Calculated properties

crystal  space group  system  theory  remark  result
zinc-blende ZnS  F-43m  Na on Zn's site next to Na on Zn's site, charge 0, atom: Na with 6 S at 2.59 to 3.24 Å and 3 Zn at 2.90 to 3.00 Å, part of the defect  r2SCAN ΔSCF  such values missed their lab check, which had only other elements  Na 1s XPS chemical shift vs. Na on the Zn site (q = -1) 1.57 eV; initial-state contribution to the Na 1s core-level shift relative to substitutional Na on the Zn site in charge state -1 1.56 eV; Na 1s XPS shift due to final-state effects (referenced to sodium substituting for zinc in the -1 charge state) 0.01 eV
cuprite Cu2O  -  vacancy–sodium complex (V_Cu–Na_Cu), charge -1, atom: Na with 4 O at 2.25 to 2.26 Å and 4 Cu at 2.82 to 2.83 Å, part of the defect  HSE06 ΔSCF on r2SCAN geometries  such values missed their lab check, which had only other elements  Na 1s XPS chemical shift vs. Na on the Cu site (q = 0) -1.24 eV